Computed values

1. TaAu in P4/mmm: DFT-PBEsol heat of formation -0.1 eV atom⁻¹
2. MoSbF6 in P3: DFT-PBEsol (remark: not the ground state) heat of formation -2.2 eV atom⁻¹